Calculated properties

| Compound | Space group | Case | Theory | Smallest direct quasiparticle gap from G0W0 on top of r2SCAN [eV] | r2SCAN-based G0W0 direct–fundamental gap difference [eV] |
|---|---|---|---|---|---|
| Rb2PbSn | C2/c | start: r²SCAN | G₀W₀@r2SCAN | 1.58 | 0.13 |
| N3O9Rh | R-3c | - | G₀W₀@r2SCAN | 3.95 | 0.00 |
| ordered Na0.5Li0.5LuN4O12 | P1 | start: r²SCAN | G₀W₀@r2SCAN | 8.11 | 0.02 |
| RbLu(NO3)4 | P-421c | start: r²SCAN | G₀W₀@r2SCAN | 8.38 | 0.00 |